{"formula": "trigonal Mg2Pd3Sn(10-10)", "sg": "P-3m1", "case": "thickness t = 15.6 Å", "xc": "hybrid DFT (HSE06)", "WF [eV]": 3.77}
{"formula": "orthorhombic TiIrGe", "sg": "Pnma", "xc": "hybrid DFT (HSE06)", "mean density of states in a window of roughly ±0.4 eV centred on EF [states/eV per atom]": 0.521}
{"formula": "tetragonal Sr2Au3ZnGa4", "sg": "P-4m2", "case": "neutral Au on the Zn site (AuZn), 40-atom supercell, elemental reference states", "xc": "PET-OMAD-S (machine-learned potential)", "E_f [eV]": -0.47}
{"formula": "tetragonal Ta2CoNi5Al4", "sg": "I4/mmm", "xc": "MACE-MPA-0 (machine-learned potential)", "transverse wave speed cT in a polycrystalline solid [km s⁻¹]": 2.965, "θD^el [K]": 423.3}
{"formula": "orthorhombic ScNiSn(100)", "sg": "Pnma", "case": "thickness t = 9.9 Å", "xc": "hybrid DFT (HSE06)", "computed band-gap energy [eV]": 0.00}
{"formula": "rhombohedral CaRuPd2Ga4", "sg": "R-3m", "case": "substitutional Sr impurity at the Ca site (SrCa), on 1 of 4 sublattice sites", "xc": "SevenNet-0 (machine-learned potential)", "energy of substitution [eV]": 0.11}
{"formula": "rhombohedral Ta5Ni8", "sg": "R-3m", "xc": "DFT-PBEsol", "mean density of states in a window of roughly ±0.4 eV centred on EF [states/eV per atom]": 0.771, "G_VRH [GPa]": 66.38, "Young's modulus E in the Hill approximation [GPa]": 181.9, "C11 [GPa]": 378.0, "C12 [GPa]": 171.1, "C13 [GPa]": 155.4}
{"formula": "tetragonal ordered LaPt2Ga1.5Al0.5", "sg": "P-4m2", "xc": "DFT (r2SCAN)", "lattice parameter a [Å]": 4.320, "c [Å]": 10.45}
{"formula": "stannite Cu2CdSnSe4", "sg": "I-42m", "case": "substitutional vanadium impurity at the Cu site, on 1 of 8 sublattice sites", "xc": "PET-OMat-S+D3(BJ) (machine-learned potential)", "energy of substitution [eV]": 0.73}
{"formula": "Ga4Al2P3Sb3", "sg": "Pm", "case": "neutral Al-on-Ga antisite (next to 3 P and 1 Sb), 24-atom cell, from the pure elements", "xc": "r2SCAN+SOC", "E_f [eV]": -0.36}
{"formula": "tetragonal MnPt3Al2", "sg": "P4/mmm", "case": "substitutional Ga impurity at the Pt site (GaPt) (next to 8 Al and 4 Pt), on 1 of 12 sublattice sites", "xc": "PBEsol+DMFT", "max. long-lived d moment (PM state) [μB]": 3.855, "largest instantaneous d-shell moment m_inst [μB]": 3.953}
{"formula": "rhombohedral TaWS2Se2", "sg": "R3m", "case": "neutral S vacancy defect (VS) (next to 3 W), 24-atom simulation cell", "xc": "r2SCAN+rVV10", "mean density of states in a window of roughly ±0.4 eV centred on EF [states/eV per atom]": 0.368}